r2SCAN shifted to the HSE06 gap + SOC predicts that tetragonal LaPaN2Te (I4mm) has a calculated onset above band gap of 0.13 eV, an onset of direct absorption at 10 per μm of 2.33 eV, a direct absorption at 589 nm of 6.9 per μm and an efficiency of an ideal solar cell 0.5 μm thick by direct absorption of 24.5 %. r2SCAN+rVV10 shifted to the HSE06 gap gives Fr3Ag3As2 (R-3m) a calculated onset above band gap of 0.07 eV, an onset of direct absorption at 10 per μm of 2.47 eV, a direct absorption at 589 nm of 1.7 per μm and an efficiency of an ideal solar cell 0.5 μm thick by direct absorption of 20.6 %. r2SCAN+U shifted to the HSE06 gap predicts that tetragonal MgNbMoO6 (P42nm) has a calculated onset above band gap of 0.30 eV, an onset of direct absorption at 10 per μm of 3.24 eV, a direct absorption at 589 nm of 2.6 per μm and an efficiency of an ideal solar cell 0.5 μm thick by direct absorption of 18.2 %. r2SCAN+rVV10 shifted to the HSE06 gap predicts that monoclinic Ag2HgSnSe2S2 (C2) has a calculated onset above band gap of 0.02 eV, an onset of direct absorption at 10 per μm of 1.99 eV, a direct absorption at 589 nm of 12 per μm and an efficiency of an ideal solar cell 0.5 μm thick by direct absorption of 24.2 %. r2SCAN+U shifted to the HSE06 gap predicts that monoclinic NiTi4O4(PO4)4 (P21/c) has a calculated onset above band gap of 0.14 eV, an onset of direct absorption at 10 per μm of 5.06 eV, a direct absorption at 589 nm of 0.00 per μm and an efficiency of an ideal solar cell 0.5 μm thick by direct absorption of 9.5 %. r2SCAN+U shifted to the HSE06 gap gives triclinic BaLa3Ti4O12 (P1) a calculated onset above band gap of 0.27 eV, an onset of direct absorption at 10 per μm of 1.77 eV, a direct absorption at 589 nm of 22 per μm and an efficiency of an ideal solar cell 0.5 μm thick by direct absorption of 24.7 %. r2SCAN+rVV10 shifted to the HSE06 gap gives Cd2AsCl (Pmma) a calculated onset above band gap of 0.51 eV, an onset of direct absorption at 10 per μm of 2.89 eV, a direct absorption at 589 nm of 0.34 per μm and an efficiency of an ideal solar cell 0.5 μm thick by direct absorption of 14.2 %. r2SCAN+rVV10 shifted to the HSE06 gap predicts that Cd2Zn2Te3Se (C2) has a calculated onset above band gap of 0.09 eV, an onset of direct absorption at 10 per μm of 3.09 eV, a direct absorption at 589 nm of 3.3 per μm and an efficiency of an ideal solar cell 0.5 μm thick by direct absorption of 24.7 %. r2SCAN+rVV10 shifted to the HSE06 gap gives RbNpCl6 (P-31c) a calculated onset above band gap of 0.06 eV, an onset of direct absorption at 10 per μm of 3.77 eV, a direct absorption at 589 nm of 0.00 per μm and an efficiency of an ideal solar cell 0.5 μm thick by direct absorption of 4.3 %. r2SCAN+U shifted to the HSE06 gap predicts that triclinic Y2MgCrO6 (P-1) has a calculated onset above band gap of 0.07 eV, an onset of direct absorption at 10 per μm of 3.53 eV, a direct absorption at 589 nm of 0.00 per μm and an efficiency of an ideal solar cell 0.5 μm thick by direct absorption of 8.5 %. r2SCAN+U shifted to the HSE06 gap predicts that trigonal PbNiUO6 (P312) has a calculated onset above band gap of 0.12 eV, an onset of direct absorption at 10 per μm of 3.11 eV, a direct absorption at 589 nm of 0.00 per μm and an efficiency of an ideal solar cell 0.5 μm thick by direct absorption of 11.1 %. r2SCAN+rVV10 shifted to the HSE06 gap predicts that orthorhombic CsCuPaSe3 (Cmcm) has a calculated onset above band gap of 0.08 eV, an onset of direct absorption at 10 per μm of 3.74 eV, a direct absorption at 589 nm of 0.00 per μm and an efficiency of an ideal solar cell 0.5 μm thick by direct absorption of 15.6 %. r2SCAN+U shifted to the HSE06 gap gives NiCo2Mn3(PO4)6 (P1) a calculated onset above band gap of 0.51 eV, an onset of direct absorption at 10 per μm of 2.68 eV, a direct absorption at 589 nm of 0.81 per μm and an efficiency of an ideal solar cell 0.5 μm thick by direct absorption of 19.8 %. r2SCAN+rVV10 shifted to the HSE06 gap gives BaBiAuSe3 (P21/m) a calculated onset above band gap of 0.15 eV, an onset of direct absorption at 10 per μm of 2.75 eV, a direct absorption at 589 nm of 4.6 per μm and an efficiency of an ideal solar cell 0.5 μm thick by direct absorption of 24.9 %. r2SCAN+U shifted to the HSE06 gap predicts that brannerite-type UTi2O6 has a calculated onset above band gap of 0.33 eV, an onset of direct absorption at 10 per μm of 5.10 eV, a direct absorption at 589 nm of 0.00 per μm and an efficiency of an ideal solar cell 0.5 μm thick by direct absorption of 9.7 %. r2SCAN+rVV10 shifted to the HSE06 gap predicts that monoclinic K3Sc2UTe6 (C2/m) has a calculated onset above band gap of 0.03 eV, an onset of direct absorption at 10 per μm of 1.49 eV, a direct absorption at 589 nm of 2.2 per μm and an efficiency of an ideal solar cell 0.5 μm thick by direct absorption of 27.3 %. r2SCAN shifted to the HSE06 gap gives RuIrF6 (P312) a calculated onset above band gap of 0.04 eV, an onset of direct absorption at 10 per μm of 2.56 eV, a direct absorption at 589 nm of 0.00 per μm and an efficiency of an ideal solar cell 0.5 μm thick by direct absorption of 12.8 %. r2SCAN shifted to the HSE06 gap predicts that monoclinic Rb2CrPu3O12 (C2/m) has a calculated onset above band gap of 0.12 eV, an onset of direct absorption at 10 per μm of 2.31 eV, a direct absorption at 589 nm of 2.9 per μm and an efficiency of an ideal solar cell 0.5 μm thick by direct absorption of 20.9 %. r2SCAN+rVV10 shifted to the HSE06 gap gives monoclinic Ca3In2As4 (C2/c) a calculated onset above band gap of 0.24 eV, an onset of direct absorption at 10 per μm of 2.35 eV, a direct absorption at 589 nm of 5.0 per μm and an efficiency of an ideal solar cell 0.5 μm thick by direct absorption of 26.9 %. r2SCAN+rVV10 shifted to the HSE06 gap gives orthorhombic LiMnPaSe4 (Imma) a calculated onset above band gap of 0.20 eV, an onset of direct absorption at 10 per μm of 2.23 eV, a direct absorption at 589 nm of 7.4 per μm and an efficiency of an ideal solar cell 0.5 μm thick by direct absorption of 21.7 %. r2SCAN shifted to the HSE06 gap predicts that Li3SrCrN3 (R-3) has a calculated onset above band gap of 0.02 eV, an onset of direct absorption at 10 per μm of 1.91 eV and an efficiency of an ideal solar cell 0.5 μm thick by direct absorption of 24.9 %. r2SCAN shifted to the HSE06 gap gives orthorhombic K2RuOF4 (Pbam) a calculated onset above band gap of 0.14 eV, an onset of direct absorption at 10 per μm of 2.85 eV, a direct absorption at 589 nm of 0.00 per μm and an efficiency of an ideal solar cell 0.5 μm thick by direct absorption of 6.9 %. r2SCAN shifted to the HSE06 gap + SOC predicts that orthorhombic AgBiTe2 (Pnma) has a calculated onset above band gap of 0.21 eV, an onset of direct absorption at 10 per μm of 1.05 eV, a direct absorption at 589 nm of 64 per μm and an efficiency of an ideal solar cell 0.5 μm thick by direct absorption of 14.8 %. r2SCAN+rVV10 shifted to the HSE06 gap predicts that monoclinic Bi4MnTe7 (C2/m) has a calculated onset above band gap of 0.15 eV, an onset of direct absorption at 10 per μm of 1.53 eV, a direct absorption at 589 nm of 62 per μm and an efficiency of an ideal solar cell 0.5 μm thick by direct absorption of 28.5 %. r2SCAN+rVV10 shifted to the HSE06 gap gives triclinic C14H13N3O8 (P-1) a calculated onset above band gap of 0.02 eV, an onset of direct absorption at 10 per μm of 3.17 eV, a direct absorption at 589 nm of 0.00 per μm and an efficiency of an ideal solar cell 0.5 μm thick by direct absorption of 13.2 %. r2SCAN shifted to the HSE06 gap gives rhombohedral Ag3CuF6 (R-3) a calculated onset above band gap of 0.00 eV, an onset of direct absorption at 10 per μm of 1.70 eV, a direct absorption at 589 nm of 56 per μm and an efficiency of an ideal solar cell 0.5 μm thick by direct absorption of 28.6 %. r2SCAN+rVV10 shifted to the HSE06 gap predicts that BaAgSb (P63/mmc) has a calculated onset above band gap of 0.64 eV, an onset of direct absorption at 10 per μm of 1.93 eV, a direct absorption at 589 nm of 25 per μm and an efficiency of an ideal solar cell 0.5 μm thick by direct absorption of 9.0 %. r2SCAN+rVV10 shifted to the HSE06 gap predicts that Na5USe5 (C2/m) has a calculated onset above band gap of 0.09 eV, an onset of direct absorption at 10 per μm of 2.22 eV, a direct absorption at 589 nm of 0.60 per μm and an efficiency of an ideal solar cell 0.5 μm thick by direct absorption of 19.7 %. r2SCAN+rVV10 shifted to the HSE06 gap predicts that monoclinic LaGaSe3 (C2/m) has a calculated onset above band gap of 0.51 eV, an onset of direct absorption at 10 per μm of 3.01 eV, a direct absorption at 589 nm of 0.21 per μm and an efficiency of an ideal solar cell 0.5 μm thick by direct absorption of 13.3 %. r2SCAN shifted to the HSE06 gap + SOC gives beta-CuI (P-3m1) a calculated onset above band gap of 0.23 eV, an onset of direct absorption at 10 per μm of 3.91 eV, a direct absorption at 589 nm of 0.00 per μm and an efficiency of an ideal solar cell 0.5 μm thick by direct absorption of 5.8 %. r2SCAN+rVV10 shifted to the HSE06 gap gives RbAgScCl6 (C2) a calculated onset above band gap of 0.34 eV, an onset of direct absorption at 10 per μm of 2.47 eV, a direct absorption at 589 nm of 0.00 per μm and an efficiency of an ideal solar cell 0.5 μm thick by direct absorption of 13.1 %. r2SCAN+rVV10 shifted to the HSE06 gap gives rhombohedral NaSbTe2 (R-3m) a calculated onset above band gap of 0.35 eV, an onset of direct absorption at 10 per μm of 1.65 eV, a direct absorption at 589 nm of 31 per μm and an efficiency of an ideal solar cell 0.5 μm thick by direct absorption of 23.0 %.